Computed values

At the PW91 level, TiGe2 in Immm (remark: doubtful: it includes the strain energy of another functional's geometry) shows an E − E(Fddd) of 151.1 meV/atom.
According to TPSS, rutile SnO2 in P42/mnm (remark: doubtful: it includes the strain energy of another functional's geometry) has an E − E(Fddd) of -455.7 meV/atom.